crystal & case & method & remark & result \\
\hline
Mo in place of one Si atom 4.5 Å below the Si-terminated CoSi2(111) surface & - & rev-vdW-DF2 & this method missed its lab check on pure metals; the thin clean slab is slightly more stable with its upper planes slid & substitutional energy of Mo at the Si site (μ_Mo and μ_Si from the pure solids) 0.54 eV; segregation energy relative to the equivalent site 6.1 Å below the surface (negative if this site is favored) 0.02 eV \\
N in place of one Rh atom 4.5 Å below the stepped Rh(211) surface & N relaxes off the site & r2SCAN+rVV10 on rescaled rev-vdW-DF2 geometries & the same calculation in rev-vdW-DF2 missed its lab check on pure metals; the slab may have a lower magnetic state & ΔE for host + NH3(g) → host with N in place of one Rh + 3/2 H2(g) + Rh(s) 3.69 eV \\
(0001) face of titanium with one silicon atom incorporated substitutionally in its first atomic layer & - & BEEF-vdW on rescaled rev-vdW-DF2 geometries & the same calculation in rev-vdW-DF2 missed its lab check on pure metals; magnetic, but relaxed without spin & substitutional energy of Si at the Ti site (μ_Si and μ_Ti from the pure solids) -2.02 eV; segregation energy relative to the equivalent site 4.5 Å below the surface (negative if this site is favored) -0.39 eV \\
substitutional Ga at the Pt site 1.0 Å below the Si-terminated PtSi(011) surface & lattice constants ordered b < a < c, gallium displaced from the site upon relaxation & rev-vdW-DF2 & this method missed its lab check on pure metals & ΔE for host + GaH3(g) → host with Ga in place of one Pt + 3/2 H2(g) + Pt(s) -0.20 eV; segregation energy relative to the equivalent site 4.0 Å below the surface (negative if this site is favored) -1.21 eV \\
Pt in place of one Si atom in the top plane of the Si-terminated NiSi2(111) surface & - & BEEF-vdW on rescaled rev-vdW-DF2 geometries & the same calculation in rev-vdW-DF2 missed its lab check on pure metals & substitutional energy of Pt at the Si site (μ_Pt and μ_Si from the pure solids) 0.51 eV; segregation energy relative to the equivalent site 4.6 Å below the surface (negative if this site is favored) 1.12 eV \\
Si-terminated TaSi2(10-12) surface with one Si atom at 4.2 Å depth replaced by In & - & BEEF-vdW on rescaled rev-vdW-DF2 geometries & the same calculation in rev-vdW-DF2 missed its lab check on pure metals & ΔE for host + InH3(g) → host with In in place of one Si + 3/2 H2(g) + Si(s) 0.19 eV \\
Co/Si-terminated CoSi(100) with one Si atom 0.6 Å below the surface replaced by Ag & Ag displaced from the lattice site after relaxation & BEEF-vdW on rescaled rev-vdW-DF2 geometries & the same calculation in rev-vdW-DF2 missed its lab check on pure metals; the clean slab may be magnetic & substitutional energy of Ag at the Si site (μ_Ag and μ_Si from the pure solids) 1.98 eV \\
Br in place of one Ru atom in the top plane of the stepped Ru(10-15) surface & Br relaxes off the site & r2SCAN+rVV10 on rescaled rev-vdW-DF2 geometries & the same calculation in rev-vdW-DF2 missed its lab check on pure metals & E_sub (Br from HBr(g) − ½H2(g), Ru to Ru(s)) -1.71 eV; segregation energy relative to the equivalent site 3.9 Å below the surface (negative if this site is favored) -6.18 eV \\
Sb in place of one Pd atom 4.5 Å below the Pd(111) surface & - & r2SCAN+rVV10 on rescaled rev-vdW-DF2 geometries & the same calculation in rev-vdW-DF2 missed its lab check on pure metals & ΔE for host + SbH3(g) → host with Sb in place of one Pd + 3/2 H2(g) + Pd(s) -3.50 eV \\
Si-terminated C54 TiSi2(111) slab with Ir substituted at one Si site 4.4 Å below the surface & c > b > a cell setting & r2SCAN+rVV10 on rescaled rev-vdW-DF2 geometries & the same calculation in rev-vdW-DF2 missed its lab check on pure metals; the clean surface is partly reconstructed & substitutional energy of Ir at the Si site (μ_Ir and μ_Si from the pure solids) 0.50 eV \\
P in place of one Si atom 0.3 Å below the Ni/Si-terminated NiSi(111) surface & axes b < a < c & r2SCAN+rVV10 on rescaled rev-vdW-DF2 geometries & the same calculation in rev-vdW-DF2 missed its lab check on pure metals & ΔE for host + PH3(g) → host with P in place of one Si + 3/2 H2(g) + Si(s) -0.51 eV; segregation energy relative to the equivalent site 4.9 Å below the surface (negative if this site is favored) -0.47 eV \\
substitutional Cu on the Rh site 3.3 Å below the Si-terminated (011) surface of MnP-type RhSi & lattice parameters b < a < c & r2SCAN+rVV10 on rescaled rev-vdW-DF2 geometries & the same calculation in rev-vdW-DF2 missed its lab check on pure metals & substitutional energy of Cu at the Rh site (μ_Cu and μ_Rh from the pure solids) 1.58 eV \\